Computed values

We ran SevenNet-l3i5+D3(BJ) (machine-learned potential) on rhombohedral MoSTe [R3m] and found that its atomic volume is 20.3 Å³/atom.